We ran r2SCAN on a neutral Fe-on-Ni antisite defect in Sr2FeNiO6 (space group Fm-3m) (40-site supercell) (remark: doubtful) and found that its DOS near E_F (about ±0.4 eV) is 0.352 states/eV per atom, its electron spin polarization in an energy window around E_F is -14.05 % and its M_tot per cell is 20.52 Bohr magnetons.
When Sr6AgCu (space group P-31c) is calculated with HSEsol, the DOS near E_F (about ±0.4 eV) is 0.767 states/eV per atom.
When O substituting for N in MoN (space group P63/mmc) (25% O) is calculated with LDA, the DOS near E_F (about ±0.4 eV) is 0.597 states/eV per atom.
When a Ge atom occupying an Al lattice site (next to 2 Al, 8 Cu and 2 Ti) in TiNiCu4Al2 (space group Pmmm) (doped with 25% germanium and biaxially strained by +1% in the (010) plane (tetragonal {100})) is calculated with LDA, the DOS near E_F (about ±0.4 eV) is 0.561 states/eV per atom.
We ran PBEsol on a neutral P interstitial in In2Al2N3P (space group Pm) (32-atom cell) and found that its DOS near E_F (about ±0.4 eV) is 0.107 states/eV per atom.
When a neutral In-on-Ag antisite in AgIn2 (space group Fm-3m) (24-atom cell) is calculated with LDA (remark: doubtful), the DOS near E_F (about ±0.4 eV) is 0.388 states/eV per atom.
We ran r2SCAN on MnCu3O4 (space group Fmmm) (remark: doubtful) and found that its DOS near E_F (about ±0.4 eV) is 0.321 states/eV per atom and its electron spin polarization in an energy window around E_F is -81.15 %.
When Hf6MnSn2 (space group P-62m) is calculated with r²SCAN+rVV10, the DOS near E_F (about ±0.4 eV) is 0.794 states/eV per atom.
When Y substituting for Pd in Pd2In3 (space group P-3m1) (16.7% Y) is calculated with PBEsol+SOC, the DOS near E_F (about ±0.4 eV) is 0.415 states/eV per atom.
When Sb substituting for Sn (next to 3 Ge and 1 Si) in SnGe4Si (space group Pm) (1 in 4) is calculated with HSE06, the DOS near E_F (about ±0.4 eV) is 0.175 states/eV per atom.
When V3S4 (space group P6_3/m) is calculated with r2SCAN, the DOS near E_F (about ±0.4 eV) is 0.510 states/eV per atom.
We ran PBEsol on Pt substituting for Pd (next to 2 Pd, 6 Ru and 4 Ta) in Ta2Ru3Pd3 (space group Pmmm) (1 in 12) and found that its DOS near E_F (about ±0.4 eV) is 0.710 states/eV per atom.
We ran r2SCAN on a Pd atom occupying a Rh lattice site in C15 PuRh2 (1 out of 16) (remark: doubtful: the cells may be in different spin or electronic states, so their differences needn't come from the stated change) and found that its DOS near E_F (about ±0.4 eV) is 1.378 states/eV per atom, its electron spin polarization in an energy window around E_F is 68.06 %, its M_tot per cell is 38.79 Bohr magnetons and its largest local spin magnetic moment μ_spin is 5.151 Bohr magnetons.
When W substituting for Ti in MgTiPt6 (space group P4/mmm) (1 in 4) is calculated with SOGGA, the DOS near E_F (about ±0.4 eV) is 0.519 states/eV per atom.
When VW3Se8 (space group Pmm2) is calculated with rSCAN (remark: doubtful: a missing or small moment may come from starting with too little spin, or none), the DOS near E_F (about ±0.4 eV) is 0.285 states/eV per atom.
When the (110) surface of Sr2Ni3 (space group Cmce) (4.5 Å film) is calculated with r2SCAN, the DOS near E_F (about ±0.4 eV) is 1.550 states/eV per atom.
We ran HSE06 on a Fe atom occupying a Pt lattice site (next to 3 Hf, 1 In and 8 Pt) in HfPt4In (space group P2_1/m) (1 out of 16) and found that its DOS near E_F (about ±0.4 eV) is 0.242 states/eV per atom, its electron spin polarization in an energy window around E_F is -13.51 %, its M_tot per cell is 3.663 Bohr magnetons and its largest local spin magnetic moment μ_spin is 3.459 Bohr magnetons.
We ran r²SCAN+D4 on a neutral N vacancy (site 1 of 4) in Ga2AlN2As (space group Pm) (24-atom cell) and found that its DOS near E_F (about ±0.4 eV) is 0.159 states/eV per atom.
When a W atom occupying a Ti lattice site in ZrTiGe (space group I4/mmm) (1 out of 10) is calculated with r²SCAN+SOC, the DOS near E_F (about ±0.4 eV) is 0.820 states/eV per atom.
When a neutral H interstitial in Nb2Te (space group P4/nmm) (24-atom cell) is calculated with TASK, the DOS near E_F (about ±0.4 eV) is 0.558 states/eV per atom.
We ran r2SCAN on a neutral La vacancy defect (site 1 of 3) in La5YIn6 (space group C2/m) (24-site supercell) and found that its DOS near E_F (about ±0.4 eV) is 0.737 states/eV per atom.
When a Mn atom occupying an Y lattice site in Y2BiO2 (space group I4/mmm) (1 out of 10) is calculated with r2SCAN, the DOS near E_F (about ±0.4 eV) is 0.136 states/eV per atom, the electron spin polarization in an energy window around E_F is 3.46 % and the M_tot per cell is 4.023 Bohr magnetons.
When a Sr atom occupying a Ba lattice site (site 2 of 2) in Ba3Cu4P4 (space group P-3m1) (1 out of 9) is calculated with PBEsol, the DOS near E_F (about ±0.4 eV) is 0.438 states/eV per atom.
When a neutral Ge vacancy defect (next to 3 Ge and 1 Sn) in Sn2Ge3 (space group Cm) (30-site supercell) is calculated with AM05 (remark: doubtful: a label or description may not fit the structure that was computed), the DOS near E_F (about ±0.4 eV) is 0.244 states/eV per atom.